Simulation summary

Compound	Symmetry	Method	Result
MoBe12	I4/mmm	r2SCAN	reflectance at a wavelength of 450 nm 43 %; reflectance at a wavelength of 550 nm 40 %; reflectance at a wavelength of 633 nm 53 %; reflectance at a wavelength of 650 nm 55 %
Cs3K2UO6	C2/m	r2SCAN	E$_{form}$ -2.2 eV atom⁻¹
CeMoO$_{4}$Cl	P2$_{1}$/c, monoclinic	r²SCAN+U	O 2p PDOS per atom integrated over occupied states 4.7; centroid of the occupied O 2p PDOS (E$_{VBM}$ = 0) -4.40 eV; Cl 3p PDOS per atom integrated over occupied states 5.5; centroid of the occupied Cl 3p PDOS (E$_{VBM}$ = 0) -3.05 eV
delafossite AgScO$_{2}$	-	r2SCAN	atomic volume 14 Å3/atom